compound & space group & case & functional & remark & result \\
\hline
Ti3SnS8 & P-3m1 & neutral S interstitial, 36-atom cell, from the pure elements & r2SCAN+rVV10 & doubtful: it includes the strain energy of another functional's geometry & E$_f$ 1.7 eV \\
TiMoAl$_6$ & C2/m & (010) surface plane, slab thickness = 3.8 Å & LDA & - & workfunction 4.3 eV \\